First-principles data

r2SCAN ΔSCF on r2SCAN+rVV10 geometries gives a surface F atom (bonded to Si, and to Al of the adsorbate; level with the adsorbate-free surface's top heavy atom) beside intact adsorbed AlMe3 on β-Si3N4(0001) with 6.0 F and 6.0 NH per nm² (coverage 0.67 per nm²) (remark: its lab check passed, but had no case like this; at best metastable, as a reacted form is lower) a core-level F 1s binding energy (from the vacuum level of the adsorbate-free surface, calibrated to one measured line) of 692.64 eV. PBEsol ΔSCF on r2SCAN+rVV10 geometries gives an F atom (bonded to 2 Hf of the surface) of reacted XeF2 (split into Xe (with no bond to the surface) and 2 × F (on Hf)) on hydroxyl-covered monoclinic HfO2(001) with a bridging OH density of 7.6 × 10¹⁴ cm⁻² (surface concentration Γ = 0.95 nm⁻²) (remark: its lab check passed, but had no case like this; other products may be lower) a core-level F 1s binding energy (from the vacuum level of the adsorbate-free surface, calibrated to one measured line) of 690.42 eV. r2SCAN ΔSCF on r2SCAN+rVV10 geometries predicts that an F atom (bonded to Mo; one of 6 alike) of intact adsorbed MoF6 on clean GaAs(110) surface (surface concentration Γ = 0.74 nm⁻²) (remark: its lab check passed, but had no case like this; less sure, as electrons probably drifted into a level that the hole pulls down) has a core-level F 1s binding energy (from the vacuum level of the adsorbate-free surface, calibrated to one measured line) of 689.66 eV. RPBE ΔSCF on r2SCAN+rVV10 geometries gives an F atom (in F4Mo; bonded to Mo, and to Ta of the surface; one of 2 alike) of reacted MoF6 (split into F4Mo (on Ta) and 2 × F (on Ta)) on bare θ-TaN(0001), ending in Ta (surface concentration Γ = 1.12 nm⁻²) (remark: its lab check passed, but had no case like this; the surface is metastable, as it has a lower form; other products may be lower) a core-level F 1s binding energy (from the Fermi level, calibrated to one measured line) of 684.97 eV. PBEsol ΔSCF on r2SCAN+rVV10 geometries gives a surface F atom (bonded to Si, and to Al of the adsorbate; level with the adsorbate-free surface's top heavy atom) beside intact adsorbed AlEt3 on dimerized Si(100) (2×1) with a monolayer of F, one on each dimer atom (surface concentration Γ = 0.85 nm⁻²) (remark: its lab check passed, but had no case like this; at best metastable, as a reacted form is lower) a core-level F 1s binding energy (from the vacuum level of the adsorbate-free surface, calibrated to one measured line) of 692.30 eV. r2SCAN ΔSCF on r2SCAN+rVV10 geometries gives an F atom (bonded to 3 Mg of the surface) of reacted WF6 (split into F5OW (with O from the slab, with no bond to the surface) and F (on Mg)) on hydroxylated (111)-oriented MgO slab with 13.1 bridged OH groups per nm² (surface concentration Γ = 1.09 nm⁻²) (remark: its lab check passed, but had no case like this; other products may be lower) a core-level F 1s binding energy (from the vacuum level of the adsorbate-free surface, calibrated to one measured line) of 687.59 eV. PBEsol ΔSCF on r2SCAN+rVV10 geometries predicts that an F atom (bonded to 2 Ti of the surface) of reacted MoF6 (split into F4MoO (with O from the slab, on O and Ti) and 2 × F (on Ti)) on clean (110) face of TiO2 in the rutile structure (surface concentration Γ = 0.87 nm⁻²) (remark: its lab check passed, but had no case like this; other products may be lower) has a core-level F 1s binding energy (from the vacuum level of the adsorbate-free surface, calibrated to one measured line) of 690.40 eV.